Calculated properties

We ran optB88-vdW on the (100) facet of SiGeO₄ [Cmmm, #65] (slab thickness = 6.1 Å) and found that its electron affinity is 5.45 eV.

We ran DFT (PBE) on the (100) facet of Mg₅ZnO₆ [C2/m, #12] (slab thickness = 12.8 Å) and found that its mean distance to the nearest neighbour is 2.119 Å, its distance between the film's outermost nuclei is 10.78 Å and its shortest distance between two atoms is 2.100 Å.

We ran DFT (PBE) on Pt₃NiGe₂Si₂ [Pm, #6] and found that its density of states within about 0.4 eV of the Fermi level is 0.292 states/eV per atom.

When ScBiO₂Se [Cmcm, #63] is calculated with DFT-LDA (remark: doubtful: it includes the strain energy of another functional's geometry), the energy of formation is -2.11 eV per atom.